Calculated properties

1. LuAu₃ in No. 59, (100) surface plane, 7.4 Å slab: WC (remark: doubtful) density of states within about 0.2 eV of the Fermi level 0.355 states/eV per atom
2. InSiTe₃ in No. 162, Fe-on-In substitution, 1 of 6 replaced: vdW-DF (remark: doubtful: the moment doesn't fit the electron count, so bands are partly filled on this k-mesh) net spin moment of the cell 3.75 μB, largest spin moment on one atom 3.183 μB
3. RhSbSe₄ in No. 12, nanosheet, 4 layers thick: HISS+SOC ionization potential 6.1 eV
4. RhCo₂Ni in No. 156, (112̄0) surface plane, 3.8 Å slab: PBEsol+DMFT calculated band gap 0.0 eV
5. V₅Cr₃ in No. 123: HSE12s calculated band gap 0.0 eV
6. Mg₃Sc₃CuGe₂ in No. 157: r²SCAN density of states within about 0.4 eV of the Fermi level 0.416 states/eV per atom
7. Sr₂P₂O₇ in No. 12: DD-r2SCANH calculated widest gap near the Fermi level 9.010 eV, calculated gap between filled and empty levels 9.010 eV
8. MgY₂ in No. 123, Ca-on-Y substitution (13-fold site), 1 of 16 replaced: optPBE-vdW substitution energy 0.2 eV
9. La₂Fe₃ in No. 164: HISS net magnetic moment 1.1 μB per atom
10. TiNbMoAl₂ in No. 2: PET-OMAD-S (machine-learned potential) bulk modulus 142 GPa
11. ScTlTe₂ in No. 166, As-on-Te substitution, 1 of 14 replaced: r²SCAN substitution energy 1.1 eV
12. LiIrPb2O6 in R3, Ga substituting for Pb (site 2 of 2), 1 in 8: GGA-PBEsol substitution energy -0.8 eV
13. K₂TlBr₃ in No. 71: MACE-MPA-0 (machine-learned potential) volume 38 Å³ per atom
14. CaFe₂Al₃ in No. 63, neutral N at an interstitial site, 24-site supercell: GGA-PBEsol density of states within about 0.4 eV of the Fermi level 0.630 states/eV per atom, spin polarisation near the Fermi level -20.16 %, net spin moment of the cell 9.573 μB, largest spin moment on one atom 1.380 μB
15. BaMgO₂ in No. 62, (001) surface plane, 12.0 Å slab: r²SCAN ionization potential 4.9 eV
16. IrNi3Se8 in P-3m1, sheet, 3 layers: r2SCAN+D3(BJ) mean distance to the nearest neighbour 2.386 Å, height between the outermost atoms 12.51 Å, mean spacing of the layers 4.999 Å
17. BiSbSe₂Te in No. 2, Br-on-Se substitution (next to 2 Bi and 1 Sb), 1 of 12 replaced: MS-PBEl (remark: doubtful: it includes the strain energy of another functional's geometry) substitution energy 0.1 eV
18. LiZn₂GaSe₄ in No. 121, Ti-on-Ga substitution, 1 of 4 replaced: MACE-MPA-0 (machine-learned potential) substitution energy -0.4 eV
19. Sr₂Rh₄BiSb₃ in No. 21, Sn-on-Sb substitution (5-fold site), 1 of 9 replaced: optB86b-vdW density of states within about 0.4 eV of the Fermi level 0.655 states/eV per atom
20. BaZrO₃ in No. 167, (112̄0) surface plane, 11.8 Å slab: HSE surface energy 1.2 J/m²
21. ThHg₃ in No. 194, Au-on-Hg substitution, 1 of 18 replaced: r²SCAN density of states within about 0.4 eV of the Fermi level 0.593 states/eV per atom
22. NbNiGe in No. 62: HSE density of states within about 0.4 eV of the Fermi level 0.411 states/eV per atom
23. GeSSe in No. 14: r2SCAN+D3(BJ) mean electron effective mass 0.55 electron masses
24. Pb₈S₃Se₃Te₂ in No. 6, neutral F at an interstitial site, 32-atom supercell, elemental reference states: GGA-PBEsol formation energy -1.9 eV
25. B1 InAs, Mn-on-In substitution, 1 of 16 replaced: GGA-PBEsol density of states within about 0.4 eV of the Fermi level 0.499 states/eV per atom, spin polarisation near the Fermi level 1.34 %, largest spin moment on one atom 2.805 μB
26. MnAl in P4/mmm, (101) surface, 10.7 Å film: r²SCAN (remark: doubtful: it includes the strain energy of another functional's geometry) surface energy 1.7 J/m²
27. YPt₂Al₃ in No. 164, neutral N at an interstitial site, 54-atom supercell, elemental reference states: BEEF-vdW (remark: doubtful: it includes the strain energy of another functional's geometry) formation energy -1.0 eV
28. Sr₂Pd₂Ga in No. 15: r2SCAN+SOC (remark: doubtful: it includes the strain energy of another functional's geometry) formation energy -0.7 eV per atom
29. Nb₅Ru in No. 123, neutral Nb-site vacancy (site 3 of 3), Nb-rich environment, 24 atoms per supercell: r²SCAN formation energy 3.2 eV
30. Co₄NiAl₅ in No. 123, (110) surface plane, 4.0 Å slab: r²SCAN surface energy 2.4 J/m²
31. Ni3In2Se2 in R-3m, N substituting for Se, 1 in 8: HSE density of states within about 0.4 eV of the Fermi level 0.285 states/eV per atom
32. Mg2Pd4In3 in P-3m1, Ni substituting for Pd (14-fold site), 1 in 16: r2SCAN+rVV10 substitution energy 1.0 eV